BaIn2Sb (P4mm), neutral Sb vacancy, 32-atom cell
functional: BEEF-vdW
N(E) within ~0.4 eV of EF: 0.371 states/eV per atom

Tl₂InTiCl₆ (R3̄)
functional: PBEsol+DMFT
maximum dynamically screened moment of a d shell in the paramagnetic state: 1.003 Bohr magnetons
maximum instantaneous local moment of a d shell: 1.409 Bohr magnetons